Computed values

compound & space group & system & functional & remark & result \\
\hline
LaCa2S3 & P-3m1 & - & PBEsol & - & D_calc 3.791 g/cm3; mean NN distance 2.830 Å; unit cell dimension a 4.004 Å; c lattice constant 9.944 Å; avg. NN distance at the La site (6 neighbors) 2.904 Å \\
Zr3TaC4 & Pm-3m & - & MACE-MPA-0 (machine-learned potential) & - & volume per atom 12.6 A^3/atom \\
GaInAu2Se4 & I-42m & - & SevenNet-l3i5 (machine-learned potential) & - & lowest optical phonon frequency at Γ (imaginary shown as negative) -35.16 1/cm \\
La2CrMoO8 & C2 & - & PBEsol+U & - & highest spin moment of any atom 1.980 μ_B \\
SnGaCu & Fmmm & - & PBEsol & - & longitudinal sound speed in the polycrystalline material 3.601 km s⁻¹; polycrystalline transverse sound velocity 1.433 km s⁻¹; Debye temperature (elastic) 185.6 K \\
CuSi2P3 & Imm2 & ε_biax = -2% in the (100) plane & PET-OMAD-S (machine-learned potential) & - & strain energy 7.399 meV per atom; mean in-plane normal stress in the tension-positive convention -3.385 GPa \\
Cd3BeS2Te2 & R3m & - & HSEsol & - & theoretical direct gap Eg,dir 0.926 eV; reciprocal of the direction-averaged inverse hole effective mass 0.311 mₑ \\
PbLi2GeTeS2Se & Cm & - & MACE-MPA-0 (machine-learned potential) & - & volume per atom 24.4 A^3/atom \\
Ti2InGa & P4/mmm & - & optB86b-vdW & without LO-TO splitting & highest-frequency Γ mode without LO–TO splitting 261 1/cm \\
Ir2NbTiCa & I-4m2 & - & r2SCAN-L & - & volume per atom 20.2 A^3/atom \\
Ca6ZrSe8 & Fm-3m & -2.25% biaxial strain in the (001) plane, other dimensions held & r2SCAN & - & strain energy 11.10 meV per atom; mean in-plane normal stress in the tension-positive convention -3.087 GPa \\
Si3MoRu2 & P4/mmm & - & r2SCAN & - & theoretical Eg 0.00 eV \\
CdHg3Te4 & Amm2 & - & PBEsol & - & lowest optical phonon frequency at Γ (imaginary shown as negative) 19.03 1/cm \\
Al2RuY & Cmcm & using the YCoAl2 cell parameters & r2SCAN & - & lowest optical phonon frequency at Γ (imaginary shown as negative) 78.40 1/cm \\
Zr3STe3Se2 & P1 & - & HISS & doubtful & theoretical Eg 0.59 eV \\
Sr2H3Br & P-3m1 & using the Ba2H3Br cell parameters & PET-OMat-S (machine-learned potential) & without LO-TO splitting & highest-frequency Γ mode without LO–TO splitting 782 1/cm \\
Li2ZnBr4 (lithium zinc bromide) & I-4 & - & LDA & - & theoretical Eg 3.73 eV \\
InAg2Au & P4/mmm & - & PBEsol & - & K0 116 GPa \\
WO2 (tungsten dioxide) & Fm-3m & +1% (001) biaxial strain, out-of-plane dimension fixed & PET-MAD-S 1.6 (machine-learned potential) & without LO-TO splitting & highest-frequency Γ mode without LO–TO splitting 522 1/cm \\
PdV & P4/mmm & - & PET-OMat-S (machine-learned potential) & - & lowest optical phonon frequency at Γ (imaginary shown as negative) 155.1 1/cm \\
ReTi2V9 & Cmmm & +3% (010) biaxial strain, out-of-plane dimension fixed & r2SCAN & - & near-Fermi-level density of states (DOS, window half-width ≈ 0.4 eV) 1.481 states/eV per atom; strain energy 29.64 meV per atom; mean in-plane normal stress in the tension-positive convention 10.53 GPa \\
1T-HfSe2 & P-3m1 & - & PET-MAD-S 1.6+D3(BJ) (machine-learned potential) & - & κl,avg (300 K) 5.882 W m⁻¹ K⁻¹; lattice contribution to the thermal conductivity normal to the c axis at 300 K 8.001 W m⁻¹ K⁻¹; lattice thermal conductivity κL along c at 300 K 1.642 W m⁻¹ K⁻¹; orientation-averaged phonon thermal conductivity at 300 K for isotopically pure material 5.934 W m⁻¹ K⁻¹ \\
PbCd2MgSSe3 & Pm & - & PBEsol & - & enthalpy of formation -0.65 eV atom⁻¹ \\
Ti2WIn & P4/mmm & - & RPA@r2SCAN & doubtful: it includes the strain energy of another functional's geometry & enthalpy of formation -0.16 eV atom⁻¹ \\